Simulation summary

At the r2SCAN level, CuAlBr4 [I-4] shows a static dielectric constant κ of 5.

At the r2SCAN+D4 level, Al<sub>3</sub>BN<sub>4</sub> [P-43m] (at 1.5 GPa) shows a static dielectric constant κ of 9.

At the r2SCAN level, NaLiIn<sub>2</sub>Se<sub>4</sub> [I-4] shows a static dielectric constant κ of 8.

According to PBEsol, CuCdAlTe<sub>3</sub> [Cm] (remark: doubtful) has a static dielectric constant κ of 12.

According to r2SCAN, Na<sub>2</sub>CsNbO<sub>4</sub> [I-42m] (-2% biaxial strain in the (001) plane) has a static dielectric constant κ of 6.

At the r2SCAN+D3(BJ)-ATM level, SrInO<sub>6</sub>I [P312] (on the lattice of RaInO6I) shows a static dielectric constant κ of 13.

At the r2SCAN level, KAgGa2S4 [I-42m] shows a static dielectric constant κ of 9.

In the lab, SrCO3 (phase not stated) shows a static permittivity of 8.85 (291 K, at 0.2 MHz). At the r2SCAN level, strontium carbonate (SrCO<sub>3</sub>) [P2<sub>1</sub>/m] shows a static dielectric constant κ of 7.

At the PBEsol level, NaBa<sub>2</sub>CsCl<sub>6</sub> [R3] shows a static dielectric constant κ of 7.

According to PBEsol, LiTiRhPb [F-43m] (+1% uniaxial strain along [001], other dimensions held) has a static dielectric constant κ of 37.

According to r2SCAN+D4, Li<sub>2</sub>HgBr<sub>4</sub> [I-42m] (at 1.5 GPa) has a static dielectric constant κ of 7.

According to PBEsol, AlGaO2 [Cc] has a static dielectric constant κ of 8.

At the r2SCAN level, Cs<sub>2</sub>GeP<sub>2</sub> [Ibam] shows a static dielectric constant κ of 10.

According to r2SCAN, Fr2CdTe2 [Ibam] has a static dielectric constant κ of 8.

According to r2SCAN, LiCd<sub>2</sub>GaS<sub>4</sub> [I-42m] has a static dielectric constant κ of 8.

At the PBEsol level, Sc2GaAlN4 [P2/m] (remark: doubtful) shows a static dielectric constant κ of 37.

According to PBEsol, Zn<sub>6</sub>S<sub>2</sub>TeSe<sub>3</sub> [P1] (-0.75% uniaxial strain along [001]) has a static dielectric constant κ of 10.

At the r2SCAN level, Al<sub>3</sub>GaP<sub>2</sub>As<sub>2</sub> [Amm2] (+1.6% uniaxial strain along [100]) shows a static dielectric constant κ of 11.

According to PBEsol, CsICl2 [P63/mmc] (on the lattice of RbICl2) has a static dielectric constant κ of 5.

At the r2SCAN level, Rb<sub>3</sub>LuBr<sub>6</sub> [R-3] shows a static dielectric constant κ of 6.

In experiments on unstrained CdS (hexagonal, P63mc), the static permittivity is 9.1 (298 K). According to r2SCAN, hawleyite (cadmium sulfide) (+2.25% shear strain between [001] and [110]) has a static dielectric constant κ of 9.

According to LDA, CdSiN<sub>2</sub> [I-42d] (at 15 GPa) has a static dielectric constant κ of 10.

At the r2SCAN level, BaSr<sub>2</sub>Zn<sub>3</sub>O<sub>6</sub> [C2] (at 3 GPa) shows a static dielectric constant κ of 12.

At the PBEsol level, K₂PRb [Fm-3m] (remark: doubtful) shows a static dielectric constant κ of 19.

At the PBEsol level, LaLuV<sub>2</sub>O<sub>8</sub> [I-4m2] shows a static dielectric constant κ of 13.

At the PBEsol level, Zn2SSe [C2] shows a static dielectric constant κ of 10.

At the r2SCAN+D4 level, BeMg<sub>3</sub>S<sub>4</sub> [P-43m] shows a static dielectric constant κ of 7.

According to r2SCAN, AsBr₆CsLi₂ [R-3] has a static dielectric constant κ of 11.

According to PBEsol, LiAg<sub>3</sub>I<sub>4</sub> [I-42m] (+3% biaxial strain in the (001) plane, other dimensions held) has a static dielectric constant κ of 7.

At the PBEsol level, Na<sub>2</sub>SnGeCl<sub>6</sub> [R3] shows a static dielectric constant κ of 11.

At the PBEsol level, KVOBr<sub>3</sub>Cl [P1] (-0.75% biaxial strain in the (001) plane) (remark: doubtful) shows a static dielectric constant κ of 9.

According to r2SCAN, spinel cadmium aluminate (+4.5% shear strain between [110] and [001]) has a static dielectric constant κ of 9.